Calculated properties

[DFT (r2SCAN)] Mo2C [P-31m], (10-10) surface, ending in half a plane of Mo2C over Mo2C: average surface stress (f_xx + f_yy)/2 (positive in tension) = 1.7 N/m